compound, system, functional, remark, change in electrostatic potential from the vacuum below to the vacuum above at s = 0.29 Å along the path [V], change in electrostatic potential from the vacuum below to the vacuum above at s = 0.68 Å along the path [V], change in electrostatic potential from the vacuum below to the vacuum above at s = 1.07 Å along the path [V], change in electrostatic potential from the vacuum below to the vacuum above at s = 1.43 Å along the path [V], change in electrostatic potential from the vacuum below to the vacuum above at s = 1.65 Å along the path [V], change in electrostatic potential from the vacuum below to the vacuum above at s = 1.98 Å along the path [V]
single-layer Ga2Se3 with an α-In2Se3-type structure, "uniform polarization reversal at fixed lattice, starting with the fourfold metal below and sixfold above, s is the path length over all atoms", r²SCAN+rVV10, not checked against measurements, -1.26, -1.09, -0.83, -0.57, -0.41, -0.22